Crystal; Space group; Case; Method; Result
chalcopyrite AgAlTe2; -; -; r2SCAN; computed Kane parameter E_p for the transition across the lowest direct bandgap 3.46 eV
BaTi6O13; P-1; gap: HSE06, wavelength: 589, thickness: 500; r2SCAN; computed Kane parameter E_p for the transition across the lowest direct bandgap 0.00 eV
Li2BaGeTe4; I-42m; -; r2SCAN; computed Kane parameter E_p for the transition across the lowest direct bandgap 0.00 eV
V3MoO6; R3; -; r²SCAN+U; "computed Kane parameter E_p for the transition across the lowest direct bandgap 0.00 eV; computed absorption onset relative to the band gap 0.41 eV; birefringence (λ = 589 nm) 0.178; real refractive index (589 nm) 2.65"
SrCaMnO4; I4mm; -; r²SCAN+U; "computed Kane parameter E_p for the transition across the lowest direct bandgap 0.00 eV; computed absorption onset relative to the band gap 0.26 eV; birefringence (λ = 589 nm) 0.061; real refractive index (589 nm) 2.64"
Ag2HgSiSeS3; Cm; gap: HSE06, wavelength: 589, thickness: 500; r2SCAN; computed Kane parameter E_p for the transition across the lowest direct bandgap 1.02 eV
BiTeI; P3m1; -; r²SCAN+rVV10; "computed Kane parameter E_p for the transition across the lowest direct bandgap 0.82 eV; computed absorption onset relative to the band gap 0.09 eV"
Gd6WO12; R-3; -; r2SCAN; computed Kane parameter E_p for the transition across the lowest direct bandgap 0.02 eV
SbAs3Te6; P21/m; -; r²SCAN+rVV10; computed Kane parameter E_p for the transition across the lowest direct bandgap 0.89 eV
orthorhombic Sr2Si; -; -; r²SCAN+rVV10; computed Kane parameter E_p for the transition across the lowest direct bandgap 1.68 eV
Sr5W3O14; Cc; gap: HSE06, wavelength: 532, thickness: 500; r2SCAN; computed Kane parameter E_p for the transition across the lowest direct bandgap 0.00 eV
orthorhombic CaTiO3; -; -; r2SCAN; computed Kane parameter E_p for the transition across the lowest direct bandgap 0.55 eV